{"compound": "Be18Al2SiC11", "space_group": "P-3m1, #164", "method": "r2SCAN meta-GGA", "net moment [μB per atom]": 0.00}
{"compound": "ScZrCuZn", "space_group": "P4/nmm, #129", "method": "DFT (PBEsol)", "net moment [μB per atom]": 0.12}